Calculated properties

| Compound | Symmetry | Method | Result |
|---|---|---|---|
| NSc2 | R-3m, No. 166 | r²SCAN+rVV10 | G-modulus 57 GPa; tensile modulus 145 GPa |
| Sc3CrC4 | Immm | r²SCAN+rVV10 | enthalpy of formation -0.6 eV atom⁻¹ |
| Ca2Pd2Sn (110) | C2/c, No. 15 | r2SCAN | E_surf 0.9 J m-2 |
| BaPbZn (0001) | P63/mmc, No. 194 | r²SCAN+rVV10 | E_surf 0.8 J m-2 |